First-principles data

With r2SCAN, we obtain for C15 SrPd2 a net magnetization of 0.00 μB per atom.

With r2SCAN, we obtain for RbPd4AuP2 [#139] a net magnetization of 0.00 μB per atom.

Calculations on ThNiSi [#109] with r2SCAN yield a net magnetization of 0.00 μB per atom.

Calculations on LiMg3Au4Ge4 [#215] with r2SCAN yield a net magnetization of 0.00 μB per atom.

Calculations on Bi2InS4Cl [#12] with r2SCAN+rVV10 yield a net magnetization of 0.00 μB per atom.

With r2SCAN+rVV10, we obtain for In3AsSe3 [#25] a net magnetization of 0.00 μB per atom.

With r2SCAN+rVV10, we obtain for Li11Ta3O9F4 [Cm] a net magnetization of 0.00 μB per atom.

Calculations on Ca2ScAsO6 [#12] with r2SCAN yield a net magnetization of 0.00 μB per atom.